{"formula": "Si/Ti-terminated TiSi(210) with F in a subsurface interstitial position", "case": "axes b < c < a, 1.0 F atoms/nm², most stable site 2.15 to 4.3 Å deep", "xc": "RPBE on rescaled rev-vdW-DF2 geometries", "remark": "the same calculation in rev-vdW-DF2 missed its lab check on pure metals", "absorption energy (F taken from gaseous HF minus ½ H2, negative if exothermic) [eV]": 2.28, "energy relative to F on the surface [eV]": 3.57}
{"formula": "subsurface interstitial H in stepped Rh(211)", "case": "1.4 × 10¹⁴ H atoms/cm², most stable position in the 2.15–4.3 Å depth range", "xc": "r²SCAN+rVV10 on rescaled rev-vdW-DF2 geometries", "remark": "the slab may have a lower magnetic state", "absorption energy (H taken from gaseous ½ H2, negative if exothermic) [eV]": 0.28}